DFT results

amorphous ternary oxide containing gallium and zinc in a mole ratio of 5 to 1, O atom (bonded to 2 Ga; to 3 Ga without the defect; 3.48 Å from the defect) at interstitial H (charge -1; as a hydroxyl; nearest metals Zn at 2.3 Å, Ga at 2.3 Å, Ga at 2.4 Å, Ga at 2.7 Å and Ga at 3.0 Å) | r²SCAN (remark: not checked against measurements; a learned potential made the glass; metals trap two of the electrons; includes a lasting rearrangement of the glass; without the cell's charged background, about 0.2 eV higher per unit of positive charge; with the core hole its sign may differ) | initial-state O 1s binding-energy shift (relative to its element's mean in the defect-free film): -1.03 eV | initial-state O 1s binding-energy shift (relative to the same atom without the defect): -0.69 eV
amorphous In-Ga-Zn oxide (In:Ga:Zn = 1:1:2), O atom (bonded to 2 Ga and 2 Zn; to 2 Ga and 1 Zn without the defect; 3.83 Å from the defect) at an O vacancy with one H 2.2 Å away (charge -1; as H on metal; the missing O was bonded to 2 Ga and 1 Zn; the metals nearest to the vacant site are Ga at 1.6 Å, Zn at 1.7 Å, Ga at 2.7 Å, Zn at 3.1 Å and Zn at 3.2 Å) | r²SCAN (remark: not checked against measurements; a learned potential made the glass; metals trap two of the electrons, and in HSE06 such forms are almost never as stable as charge +1; includes a lasting rearrangement of the glass; without the cell's charged background, about 0.2 eV higher per unit of positive charge; with the core hole its sign may differ) | initial-state O 1s binding-energy shift (relative to its element's mean in the defect-free film): 0.09 eV | initial-state O 1s binding-energy shift (relative to the same atom without the defect): 0.26 eV
amorphous In-Ga-Zn-O (In:Ga:Zn = 1:2:1), O atom (bonded to 1 In, 2 Ga and 1 Zn; 2.91 Å from the defect) at an O vacancy (charge +2; the missing O was bonded to 1 In and 2 Ga; nearest metals In at 2.4 Å, Ga at 2.4 Å, Zn at 2.7 Å, Zn at 2.8 Å and Zn at 3.0 Å) | r²SCAN (remark: not checked against measurements; a learned potential made the glass; without the cell's charged background, about 0.2 eV higher per unit of positive charge; with the core hole its sign may differ) | initial-state O 1s binding-energy shift (relative to its element's mean in the defect-free film): 0.82 eV | initial-state O 1s binding-energy shift (relative to the same atom without the defect): 0.12 eV
amorphous In-Zn oxide (In:Zn = 1:2), O atom (neighbours Zn at 1.97 Å (which has 4 O), Zn at 2.01 Å (4 O), In at 2.09 Å (5 O), In at 2.24 Å (5 O); 2.53 Å from the defect) at an O vacancy with one H 2.4 Å away (charge -1; as H on metal; the missing O was bonded to 2 In and 2 Zn; the metals nearest to the vacant site are In at 1.8 Å, Zn at 2.2 Å, In at 2.4 Å, Zn at 2.4 Å and Zn at 3.5 Å) | r²SCAN (remark: not checked against measurements; a learned potential made the glass; it may ionize in a larger cell; metals trap two of the electrons, and in HSE06 such forms are almost never as stable as charge +1; without the cell's charged background, about 0.2 eV higher per unit of positive charge; with the core hole its sign may differ) | initial-state O 1s binding-energy shift (relative to its element's mean in the defect-free film): 0.36 eV | initial-state O 1s binding-energy shift (relative to the same atom without the defect): -0.30 eV
amorphous In-Ga-Zn-O (In:Ga:Zn = 3:2:1), O atom (bonded to 3 Ga; 3.34 Å from the defect) at an O vacancy holding two H (charge +2; as one H on metal and a hydroxyl; the missing O was bonded to 2 In and 1 Ga; nearest metals In at 2.0 Å, In at 2.1 Å, Ga at 2.8 Å, Ga at 3.0 Å and Ga at 3.4 Å) | r²SCAN (remark: not checked against measurements; a learned potential made the glass; without the cell's charged background, about 0.2 eV higher per unit of positive charge; with the core hole its sign may differ) | initial-state O 1s binding-energy shift (relative to its element's mean in the defect-free film): 0.06 eV | initial-state O 1s binding-energy shift (relative to the same atom without the defect): -0.27 eV
amorphous ternary oxide containing gallium and zinc in a mole ratio of 2 to 1, O atom (bonded to 2 Ga and 1 Zn; 3.87 Å from the defect) at an O vacancy with one H 4.1 Å away (charge -1; as H on metal; the missing O was bonded to 2 Ga and 1 Zn; the metals nearest to the vacant site are Zn at 1.3 Å, Ga at 1.4 Å, Ga at 2.5 Å, Ga at 3.3 Å and Ga at 3.7 Å) | r²SCAN (remark: not checked against measurements; a learned potential made the glass; metals trap two of the electrons; includes a lasting rearrangement of the glass; without the cell's charged background, about 0.2 eV higher per unit of positive charge; with the core hole its sign may differ) | initial-state O 1s binding-energy shift (relative to its element's mean in the defect-free film): -0.02 eV | initial-state O 1s binding-energy shift (relative to the same atom without the defect): 0.26 eV
amorphous In-Ga-Zn-O (In:Ga:Zn = 2:1:1), O atom (bonded to 1 In and 2 Ga; 3.94 Å from the defect) at interstitial H (charge -1; as a hydroxyl; nearest metals Ga at 2.4 Å, In at 2.5 Å, Ga at 2.7 Å, Zn at 2.7 Å and In at 2.7 Å) | r²SCAN (remark: not checked against measurements; a learned potential made the glass; metals trap two of the electrons, and in HSE06 such forms are almost never as stable as charge +1; includes a lasting rearrangement of the glass; without the cell's charged background, about 0.2 eV higher per unit of positive charge; with the core hole its sign may differ) | initial-state O 1s binding-energy shift (relative to its element's mean in the defect-free film): 0.20 eV | initial-state O 1s binding-energy shift (relative to the same atom without the defect): 0.44 eV
amorphous ternary oxide containing indium and zinc in a mole ratio of 5 to 1, O atom (bonded to 2 In and 2 Zn; 3.72 Å from the defect) at interstitial H (charge -1; as a hydroxyl; nearest metals In at 2.4 Å, In at 2.7 Å, In at 2.8 Å, In at 2.8 Å and Zn at 3.2 Å) | r²SCAN (remark: not checked against measurements; a learned potential made the glass; it may ionize in a larger cell; metals trap two of the electrons, and in HSE06 such forms are almost never as stable as charge +1; includes a lasting rearrangement of the glass; without the cell's charged background, about 0.2 eV higher per unit of positive charge; with the core hole its sign may differ) | initial-state O 1s binding-energy shift (relative to its element's mean in the defect-free film): 0.29 eV | initial-state O 1s binding-energy shift (relative to the same atom without the defect): -0.23 eV
amorphous In-Ga-Zn oxide (In:Ga:Zn = 1:3:2), O atom (bonded to 1 In and 2 Ga; 2.94 Å from the defect) (the lower in shift of 2 such) at interstitial H (charge -1; as H on metal; nearest metals Ga at 1.8 Å, In at 1.9 Å, Ga at 3.1 Å, Ga at 3.3 Å and Ga at 3.3 Å) | r²SCAN (remark: not checked against measurements; a learned potential made the glass; usually not the lowest form at this charge; includes a lasting rearrangement of the glass; without the cell's charged background, about 0.2 eV higher per unit of positive charge; with the core hole its sign may differ) | initial-state O 1s binding-energy shift (relative to its element's mean in the defect-free film): 0.09 eV | initial-state O 1s binding-energy shift (relative to the same atom without the defect): 0.04 eV
amorphous In-Ga oxide (In:Ga = 2:1), O atom (bonded to 2 In and 1 Ga; 3.18 Å from the defect) at interstitial H (charge -1; as H on metal; nearest metals In at 1.8 Å, In at 2.3 Å, Ga at 2.5 Å, In at 3.2 Å and Ga at 3.5 Å) | r²SCAN (remark: not checked against measurements; a learned potential made the glass; usually not the lowest form at this charge; without the cell's charged background, about 0.2 eV higher per unit of positive charge; with the core hole its sign may differ) | initial-state O 1s binding-energy shift (relative to its element's mean in the defect-free film): -0.21 eV | initial-state O 1s binding-energy shift (relative to the same atom without the defect): -0.10 eV
amorphous In-Ga-Zn oxide (In:Ga:Zn = 1:4:1), O atom (bonded to 3 Ga and 1 Zn; 3.12 Å from the defect) at an O vacancy holding one H (charge +1; as H on metal; the missing O was bonded to 1 In, 2 Ga and 1 Zn; nearest metals Ga at 1.8 Å, Zn at 2.1 Å, Ga at 2.3 Å, In at 2.4 Å and Ga at 3.5 Å) | r²SCAN (remark: not checked against measurements; a learned potential made the glass; without the cell's charged background, about 0.2 eV higher per unit of positive charge; with the core hole its sign may differ) | initial-state O 1s binding-energy shift (relative to its element's mean in the defect-free film): 0.02 eV | initial-state O 1s binding-energy shift (relative to the same atom without the defect): 0.17 eV
amorphous In-Ga-Zn-O (In:Ga:Zn = 2:3:1), O atom (bonded to 3 In; 3.01 Å from the defect) at interstitial H (charge +1; as a hydroxyl; nearest metals Zn at 2.5 Å, In at 2.7 Å, Zn at 2.7 Å, In at 2.8 Å and Ga at 3.1 Å) | r²SCAN (remark: not checked against measurements; a learned potential made the glass; includes a lasting rearrangement of the glass; without the cell's charged background, about 0.2 eV higher per unit of positive charge; with the core hole its sign may differ) | initial-state O 1s binding-energy shift (relative to its element's mean in the defect-free film): -0.57 eV | initial-state O 1s binding-energy shift (relative to the same atom without the defect): 0.04 eV
amorphous ternary oxide containing indium and gallium in a mole ratio of 1 to 2, O atom (neighbours Ga at 1.84 Å (which has 5 O), Ga at 1.85 Å (4 O), In at 2.15 Å (6 O)), defect-free, melt-quenched sample 7 | r²SCAN (remark: not checked against measurements; a learned potential made the glass) | initial-state O 1s binding-energy shift (relative to its element's mean in the defect-free film): -0.01 eV
amorphous Ga-Zn oxide (Ga:Zn = 1:2), O atom (bonded to 1 Ga and 2 Zn; 1.92 Å from the defect) at an O vacancy (charge +2; the missing O was bonded to 3 Zn; nearest metals Zn at 1.8 Å, Zn at 1.9 Å, Ga at 3.0 Å, Ga at 3.1 Å and Ga at 3.2 Å) | r²SCAN (remark: not checked against measurements; a learned potential made the glass; includes a lasting rearrangement of the glass; without the cell's charged background, about 0.2 eV higher per unit of positive charge; with the core hole its sign may differ) | initial-state O 1s binding-energy shift (relative to its element's mean in the defect-free film): -0.14 eV | initial-state O 1s binding-energy shift (relative to the same atom without the defect): 0.55 eV
amorphous ternary oxide containing indium and zinc in a mole ratio of 2 to 1, O atom (bonded to 2 In and 2 Zn; 3.55 Å from the defect) at an O vacancy (charge 0; the missing O was bonded to 3 In; nearest metals In at 1.7 Å, In at 2.1 Å, In at 3.4 Å, In at 3.6 Å and In at 3.8 Å) | r²SCAN (remark: not checked against measurements; a learned potential made the glass; it may ionize in a larger cell; with the core hole its sign may differ) | initial-state O 1s binding-energy shift (relative to its element's mean in the defect-free film): 0.12 eV | initial-state O 1s binding-energy shift (relative to the same atom without the defect): -0.24 eV
amorphous ternary oxide containing indium and gallium in a mole ratio of 1 to 5, O atom (bonded to 3 Ga; 2.58 Å from the defect) at interstitial H (charge -1; as H on metal; nearest metals Ga at 1.6 Å, Ga at 1.7 Å, Ga at 2.7 Å, Ga at 3.1 Å and Ga at 3.1 Å) | r²SCAN (remark: not checked against measurements; a learned potential made the glass; usually not the lowest form at this charge; without the cell's charged background, about 0.2 eV higher per unit of positive charge; with the core hole its sign may differ) | initial-state O 1s binding-energy shift (relative to its element's mean in the defect-free film): -0.86 eV | initial-state O 1s binding-energy shift (relative to the same atom without the defect): -0.44 eV
amorphous ternary oxide containing indium and zinc in a mole ratio of 1 to 1, O atom (bonded to 1 In and 3 Zn; 3.71 Å from the defect) at an O vacancy (charge 0; the missing O was bonded to 1 In and 2 Zn; nearest metals Zn at 1.7 Å, In at 1.8 Å, Zn at 2.3 Å, Zn at 3.4 Å and Zn at 3.5 Å) | r²SCAN (remark: not checked against measurements; a learned potential made the glass; the structure isn't a minimum in HSE06; with the core hole its sign may differ) | initial-state O 1s binding-energy shift (relative to its element's mean in the defect-free film): -0.41 eV | initial-state O 1s binding-energy shift (relative to the same atom without the defect): 0.01 eV
amorphous In-Ga-Zn-O (In:Ga:Zn = 3:1:2), O atom (bonded to 4 In; 3.91 Å from the defect) at interstitial H (charge -1; as H on metal; nearest metals In at 1.9 Å, In at 2.0 Å, Zn at 2.3 Å, Zn at 2.8 Å and In at 3.2 Å) | r²SCAN (remark: not checked against measurements; a learned potential made the glass; usually not the lowest form at this charge; without the cell's charged background, about 0.2 eV higher per unit of positive charge; with the core hole its sign may differ) | initial-state O 1s binding-energy shift (relative to its element's mean in the defect-free film): -0.19 eV | initial-state O 1s binding-energy shift (relative to the same atom without the defect): -0.12 eV
amorphous ternary oxide containing gallium and zinc in a mole ratio of 1 to 1, O atom (bonded to 1 Ga and 3 Zn; 2.61 Å from the defect) at an O vacancy with one H 2.5 Å away (charge -1; as H on metal; the missing O was bonded to 1 Ga and 2 Zn; the metals nearest to the vacant site are Ga at 1.6 Å, Zn at 1.7 Å, Zn at 2.2 Å, Ga at 2.9 Å and Ga at 3.3 Å) | r²SCAN (remark: not checked against measurements; a learned potential made the glass; metals trap two of the electrons; without the cell's charged background, about 0.2 eV higher per unit of positive charge; with the core hole its sign may differ) | initial-state O 1s binding-energy shift (relative to its element's mean in the defect-free film): -0.10 eV | initial-state O 1s binding-energy shift (relative to the same atom without the defect): -0.44 eV
amorphous Ga2O3, O atom (neighbours Ga at 1.87 Å (which has 4 O), Ga at 1.91 Å (3 O), Ga at 1.95 Å (5 O); 3.55 Å from the defect) at an O vacancy (charge 0; the missing O was bonded to 4 Ga; nearest metals Ga at 2.0 Å, Ga at 2.1 Å, Ga at 2.3 Å, Ga at 2.3 Å and Ga at 3.1 Å) | r²SCAN (remark: not checked against measurements; a learned potential made the glass; with the core hole its sign may differ) | initial-state O 1s binding-energy shift (relative to its element's mean in the defect-free film): -0.04 eV | initial-state O 1s binding-energy shift (relative to the same atom without the defect): -1.10 eV
In2O3 with an amorphous structure, O atom (bonded to 3 In; 3.48 Å from the defect) at an O vacancy (charge +2; the missing O was bonded to 3 In; nearest metals In at 2.0 Å, In at 2.1 Å, In at 2.2 Å, In at 3.4 Å and In at 3.6 Å) | r²SCAN (remark: not checked against measurements; a learned potential made the glass; without the cell's charged background, about 0.2 eV higher per unit of positive charge; with the core hole its sign may differ) | initial-state O 1s binding-energy shift (relative to its element's mean in the defect-free film): -0.40 eV | initial-state O 1s binding-energy shift (relative to the same atom without the defect): -0.14 eV
amorphous ternary oxide containing indium and gallium in a mole ratio of 1 to 1, O atom (bonded to 3 Ga; 1.66 Å from the defect) at interstitial H (charge -1; as a hydroxyl; nearest metals Ga at 2.4 Å, In at 2.5 Å, In at 2.6 Å, Ga at 2.6 Å and Ga at 2.8 Å) | r²SCAN (remark: not checked against measurements; a learned potential made the glass; it may ionize in a larger cell; metals trap two of the electrons, and in HSE06 such forms are almost never as stable as charge +1; includes a lasting rearrangement of the glass; without the cell's charged background, about 0.2 eV higher per unit of positive charge; with the core hole its sign may differ) | initial-state O 1s binding-energy shift (relative to its element's mean in the defect-free film): 0.24 eV | initial-state O 1s binding-energy shift (relative to the same atom without the defect): 0.12 eV
amorphous InGaZnO4, O atom (bonded to 2 Ga and 1 Zn; 3.18 Å from the defect) at an O vacancy with one H 4.0 Å away (charge -1; as H on metal; the missing O was bonded to 1 In, 1 Ga and 1 Zn; the metals nearest to the vacant site are Ga at 1.4 Å, In at 1.7 Å, Zn at 2.2 Å, Zn at 3.3 Å and In at 3.5 Å) | r²SCAN (remark: not checked against measurements; a learned potential made the glass; metals trap two of the electrons, and in HSE06 such forms are almost never as stable as charge +1; without the cell's charged background, about 0.2 eV higher per unit of positive charge; with the core hole its sign may differ) | initial-state O 1s binding-energy shift (relative to its element's mean in the defect-free film): -0.78 eV | initial-state O 1s binding-energy shift (relative to the same atom without the defect): 0.02 eV
amorphous In-Ga-Zn-O (In:Ga:Zn = 3:1:1), O atom (bonded to 2 In and 1 Zn; 3.45 Å from the defect) at an O vacancy (charge 0; the missing O was bonded to 2 In and 2 Zn; nearest metals Zn at 1.6 Å, Zn at 1.8 Å, In at 1.8 Å, In at 2.5 Å and Zn at 3.7 Å) | r²SCAN (remark: not checked against measurements; a learned potential made the glass; with the core hole its sign may differ) | initial-state O 1s binding-energy shift (relative to its element's mean in the defect-free film): -0.17 eV | initial-state O 1s binding-energy shift (relative to the same atom without the defect): -0.05 eV